1. gas-phase abstraction Si(CH3)3(N(CH3)2) + F → Si(CH2)(CH3)2(N(CH3)2) + HF: ωB97X-D3(BJ) reaction entropy at 298 K and 1 bar 22.7 J/(mol K), zero-point contribution to the reaction enthalpy -11.3 kJ/mol
2. interstitial H atom in the vicinity of the a-HfO₂/a-In₂O₃ interface, 0.6 Å into the amorphous In2O3 from interface 1, bonded to 1 O at charge +1, bonded to 2 Hf + 1 In at charge -1: HSE06 (remark: one site in one model; one charge is only metastable; its depth differs with its charge; this method missed its lab check; includes rebonding) mass-weighted displacement ΔQ between the charge states (+1/-1) 21.5 amu^½ Å
3. SiH3(NMe2) adsorbed on bare Si(111), with adatoms and rest atoms (2×2), coverage 0.65 per nm², intact: r²SCAN+rVV10 (remark: at best metastable, as a reacted form is lower in r2SCAN+rVV10) net Bader charge on the adsorbate -0.01 e, vacuum level shift on adsorption -1.28 eV
4. water attack on cluster-modeled ZnS (Zn(OH)(H₂O)₂-SH) with Zn-S bond rupture in aqueous solution, 3 further explicit waters, in pure water, hydrolysis: ωB97M-V/C-PCM//B3LYP-D4 (remark: this method missed its lab check; includes the metal's uptake of water; the metal may hold too few waters) Gibbs energy of the reactant complex relative to the separated reactants (25 °C) -20.8 kJ/mol, Gibbs energy of the transition state relative to the separated reactants (Zn-O forms and Zn-S breaks, 25 °C) 42.1 kJ/mol, Gibbs energy of the product complex relative to the separated reactants (25 °C) 35.8 kJ/mol